Computed values

* the product complex of the gas-phase protolysis Co(CH2CHCH2)(CO)3 + HCOOH → Co(HCOO)(CO)3 + CH3CHCH2, singlet: ωB97M-V//ωB97X-D3(BJ) (remark: not checked against measurements) enthalpy at 298 K relative to the separated reactants -41.6 kJ/mol
* product complex of the gas-phase reaction Hf(CH3)2Cp2 + Si(NH2)4 → Hf(NHSi(NH2)3)(CH3)2Cp + CpH, singlet; second reactant: a molecular model of an amino group; surface modeled: silicon nitride: r2SCAN-D4//ωB97X-D3(BJ) (remark: not checked against measurements) enthalpy at 298 K relative to the separated reactants 18.5 kJ/mol
* reactant complex for gas-phase oxidative addition of SiH2Cl2 to RhCl(PF3)2 to give RhH(SiHCl2)Cl(PF3)2, singlet state: ωB97M-V//ωB97X-D3(BJ) (remark: not checked against measurements) enthalpy at 298 K relative to the separated reactants -75.5 kJ/mol
* the product complex of the gas-phase ligand exchange TiCpCl3 + Al(CH3)3 → Ti(CH3)CpCl2 + Al(CH3)2Cl, singlet: ωB97M-V//ωB97X-D3(BJ) (remark: not checked against measurements) enthalpy at 298 K relative to the separated reactants -80.0 kJ/mol
* precursor complex in the gas-phase ligand metathesis of WF6 with AlI3 giving WF5I and AlFI2, singlet state: r2SCAN-D4//ωB97X-D3(BJ) (remark: not checked against measurements) enthalpy at 298 K relative to the separated reactants -26.4 kJ/mol
* post-reaction complex of the ligand exchange InF3 + AlH3 → InHF2 + AlH2F in the gas phase, singlet state: PBE0-D3(BJ)//ωB97X-D3(BJ) (remark: not checked against measurements) enthalpy at 298 K relative to the separated reactants -375.5 kJ/mol
* reactant complex of the gas-phase abstraction Ru(dmbd)(CO)3 + OH → Ru(CH3C(CH2)C(CH2)CH2)(CO)3 + H2O, doublet; dmbd: 2,3-dimethylbutadiene: PBE0-D3(BJ)//ωB97X-D3(BJ) (remark: not checked against measurements) enthalpy at 298 K relative to the separated reactants -49.9 kJ/mol
* reactant complex of the gas-phase reaction Mo(cyclo[CH2CHCHCHCHCHCH])(CO)2 + SiH(OSiH3)3 → MoH(cyclo[CH2CHCHCHCHCHCH])(Si(OSiH3)3)(CO)2, singlet; second reactant: a molecular model of a hydride; surface modeled: silica: PW6B95-D3(BJ)//ωB97X-D3(BJ) (remark: not checked against measurements) enthalpy at 298 K relative to the separated reactants -88.4 kJ/mol